We ran HSE06 on a Pt–C defect pair (Pt_{Si}–C_{i}) in Si (charge -1, spin 1/2, about Cs symmetry, nucleus: Si with 4 Si at 2.30 to 2.36 Å, 3.36 Å from the atom with the most spin, mean of 2 alike) and found that its spin density integrated over the atom's Voronoi cell is 0.027 electrons, its s-projected spin magnetization within the atom's PAW sphere is 0.003 electrons, its integrated p spin density inside the atomic PAW sphere is 0.010 electrons and its d contribution to the site's PAW-sphere spin magnetisation is 0.001 electrons.